compound	system	functional	remark	nuclear quadrupole coupling constant C_Q of ⁶⁷Zn [MHz]
a-InGaZnO4 cooled at a rate of 270 × 10¹² K/s	Zn atom (bonded to 4 O; 3.67 Å from the defect) at an O vacancy holding one H (charge +1; as H on metal; the missing O was bonded to 2 In, 1 Ga and 1 Zn; nearest metals In at 2.0 Å, Zn at 2.2 Å, In at 2.8 Å, Ga at 3.3 Å and Ga at 3.5 Å)	LAK on r²SCAN geometries	such values missed their lab check; a learned potential made the glass; includes a lasting rearrangement of the glass	18.2